Simulation summary

amorphous SiO2 surface bearing 4.1 OH groups per nm², reaction O-H* + Si2H6 → O-SiH2(SiH3)* + H2, simulation cell cross-section 1.45 nm² by ωB97M-V//r²SCAN+rVV10 (remark: r2SCAN+rVV10 missed its lab check on barriers; one patch of a glass that a learned potential made; the slab has a lower form) => activation energy Ea referenced to the adsorbed state 1.83 eV, ETS − E(separated reactants) 1.27 eV
otherwise H-covered silicon(001)-2×1, strained by −3.0% in-plane, reaction Cl* + H* → HCl(g) (recombinative desorption) with one atom from each of two neighbouring top atoms that aren't dimerised (SiH-Cl and SiH-H), periodic surface cell, 2.22 nm² by HSE06-D3(BJ)//r²SCAN+rVV10 (remark: r2SCAN+rVV10 missed its lab check on barriers; a lower path may exist) => energy barrier 2.11 eV, Ea,rev (from adsorbed products) 1.42 eV